Computed values

Q: What does r²SCAN give for 4H-SiC(0001) with a MgY overlayer?
A: The interface energy is 0.95 J/m².

Task: estimate the r²SCAN result for Ga2AsSb(001) with a Hf5Ga3 overlayer.
Answer: interface energy 0.31 J/m²

Q: What does r²SCAN give for GaAs(100) with a ScSe overlayer?
A: The interface energy is 0.26 J/m².

Q: What does r²SCAN give for 4H-SiC(0001) with a TiIr overlayer?
A: The interface energy is 1.48 J/m².

Q: What does r²SCAN give for Si(110) with a ScSi overlayer, with interfacial La?
A: The interface energy is 0.36 J/m².

Q: What does r²SCAN give for O-terminated diamond(100) with an YAg overlayer?
A: The interface energy is -7.35 J/m².

Q: What does r²SCAN give for β-Ga2O3(001) with a BeCu overlayer?
A: The interface energy is -0.80 J/m².

Q: What does r²SCAN give for Si(100) with a ZrSi overlayer, with interfacial C?
A: The interface energy is 1.60 J/m².